At the rev-vdW-DF2 level, an ordered monolayer of the sulfonic acid C10H5F17O3S (R-SO3H → RSO3* + ½ H2, R = 1H,1H,2H,2H-perfluorodecyl) on bare Cu(100) substrate (molecules packed at 3.16 per nm², 1 to a cell) (remark: not checked against measurements) shows an average reaction energy per adsorbate (uncoated surface and gas as reference, negative = favourable) of -1.97 eV, a reaction energy per unit area relative to the uncoated surface and gas-phase molecules (negative = favorable) of -6.2 eV/nm² and a work function of the bare surface of 4.81 eV.
At the r²SCAN+rVV10 on rev-vdW-DF2 geometries level, an ordered monolayer of the thiol C18H38S (R-SH → RS* + H*, R = octadecyl, H* on a surface anion) on uncoated rutile-phase GeO2(110) (molecules packed at 2.8 per nm², 1 to a cell) (remark: not checked against measurements; sensitive to the slab's thickness) shows an average reaction energy per adsorbate (uncoated surface and gas as reference, negative = favourable) of -3.13 eV.